Simulation summary

| compound | symmetry | case | theory | remark | (4−/−) defect level above the top of the valence band [eV] |
|---|---|---|---|---|---|
| HfZrO4 | Pc, monoclinic | Si_Hf-V_Zr associate, atomically ordered alloy | PBE0 | the host may rearrange around Si_Hf–v_Zr(-1); Si_Hf–v_Zr(-4) may not be converged; Si_Hf–v_Zr can rearrange into a lower defect | 2.01 |